Simulation summary

DFT-PBEsol gives orthorhombic CoCr$_5$Mn$_3$ (space group Imm2, #44) a V/N of 10.9 A^3/atom.
DFT-r2SCAN predicts that monoclinic ordered HgAl$_{1.5}$Ga$_{0.5}$Se$_2$ (space group Cm, #8) has a V/N of 27.9 A^3/atom.
MEAM (force field) gives orthorhombic Fe$_2$Mn (space group Fmmm, #69) a V/N of 11.9 A^3/atom.
SevenNet-l3i5 (machine-learned potential) predicts that As4Co4Fe2MnTa (space group Pm) has a V/N of 12.8 A^3/atom.